Within rev-vdW-DF2, the elementary step SiCl3OH* → SiCl3* + OH* on the Ru/Si-terminated (110) surface of RuSi in the CsCl structure type (remark: not checked against measurements) is found to have a reaction energy with each species adsorbed separately of -0.43 eV.
Within PBE0-D3(BJ) on r2SCAN+rVV10 geometries, the reaction Si-C + HCl → Si-Cl + H-C of one molecule with one Si-C bond in amorphous SiCN:H with a hydrogen content of 39 at.% (simulation cell Si36N22C28H54) (typical-bond average, N = 3) (remark: the same calculation in r2SCAN+rVV10 missed its lab check on reaction energies; the glass is a bond-switching model; many such bonds gave no path) is found to have a ΔE_r with respect to the isolated gas molecule and the empty glass host (exothermic if < 0) of 0.31 eV.
Within RPBE//rev-vdW-DF2, the surface reaction CH3C(CH2)CH2* + O* ⟶ CH3C(CH)CH2* + OH* on the Mo(321) slab (remark: not checked against measurements) is found to have a reaction energy with each species adsorbed separately of 0.45 eV.
Within optB88-vdW//r2SCAN+rVV10, the reaction Ru(tmm)(CO)3 → Ru(tmm)(CO)2* + CO* (Ru(tmm)(CO)3 = tricarbonyl(trimethylenemethane)ruthenium) on Ir (111), bare (surface cell area 1.02 nm²) (remark: not checked against measurements) is found to have an annealed-surface reaction energy, separated reactants to adsorbed products of -3.59 eV.